* CeIrAl4Ge2 (P4/mmm): PBEsol+SOC magnetic moment per atom 0.05 μB/atom
* RePtS3Se (P3m1): rVV10 magnetic moment per atom 0.15 μB/atom
* Hg2CrAl3O8 (R-3m): revTPSS magnetic moment per atom 0.21 μB/atom
* PuPd2Si2 (I4/mmm): LDA+SOC magnetic moment per atom 0.00 μB/atom